Calculations on a thin film exposing the (100) face of InScSr (~7 Å thick, indexed on the ordered crystal's axes) with optB88-vdW yield a DOS within ~0.2 eV of EF of 1.018 states/eV per atom.
Calculations on Zn₆Pd₅ (C2/m) with rev-vdW-DF2 yield a DOS within ~0.4 eV of EF of 0.313 states/eV per atom.
With DFT-PBEsol, we obtain for the (100) facet of InAu₃Sb₂ (I4/mmm) (7.9-Å-thick slab) (remark: doubtful) a DOS within ~0.2 eV of EF of 0.550 states/eV per atom.
Calculations on the (100) facet of CuAu₂ (Pnma) (8.3-Å-thick slab) with DFT (r2SCAN) yield a WF of 4.80 eV.
With DFT-PBEsol, we obtain for the (10-10) surface of HfCrP (P-62m) (5.7 Å film) a surface energy of 2.60 J/m².
With hybrid DFT (HSE06), we obtain for neutral Ge on the Mn site in TiNiSi-type NiMnGe (24-atom host supercell) a DOS within ~0.4 eV of EF of 0.315 states/eV per atom, a spin polarisation in the vicinity of the Fermi level of -5.06 %, a net magnetic moment of the simulation cell (spin only) of 25.43 Bohr magnetons and a maximum local spin moment of 4.021 Bohr magnetons.
Calculations on the (001) facet of CuMg₂As₂O₈ (P-1) (6.2-Å-thick slab) with HISS yield a calculated band-gap energy of 5.11 eV.
With DFT (LDA), we obtain for Li substituting for Ni in Ga₄CuNi (Fmmm) (sublattice concentration 1/4) a DOS within ~0.4 eV of EF of 0.400 states/eV per atom.